DFT (r2SCAN) predicts that Sr3Ga2N4 (space group C2/c) has a total (electronic + ionic) dielectric constant of 18.1. DFT (r2SCAN) gives SnF3 (space group R-3) a total (electronic + ionic) dielectric constant of 11.7. r2SCAN+rVV10 predicts that RhAsSe (space group P213) has a total (electronic + ionic) dielectric constant of 22.4. DFT (r2SCAN) gives TiPN3 (space group Amm2) a total (electronic + ionic) dielectric constant of 25.5. r2SCAN+rVV10 gives NaSrAs (sodium strontium arsenide) (space group P-62m) a total (electronic + ionic) dielectric constant of 15.4. r2SCAN+rVV10 gives BiOI (space group I4/mmm) a total (electronic + ionic) dielectric constant of 46.5. DFT (r2SCAN) predicts that double perovskite ScCa2SbO6 has a total (electronic + ionic) dielectric constant of 17.7. DFT (r2SCAN) gives ZnBe(SeCN)4 (space group I-4) a total (electronic + ionic) dielectric constant of 4.4. HSE06+D3 predicts that stibioclaudetite (SbAsO3) (space group P21/c) has a total (electronic + ionic) dielectric constant of 12.7. r2SCAN+rVV10 predicts that Cs2ZrSnTe4 (space group C2/c) has a total (electronic + ionic) dielectric constant of 15.4. r2SCAN+rVV10 gives ThLuO3I (space group P4/nmm) a total (electronic + ionic) dielectric constant of 16.2. r2SCAN+rVV10 predicts that HgB2S4 (space group P-1) has a total (electronic + ionic) dielectric constant of 6.2.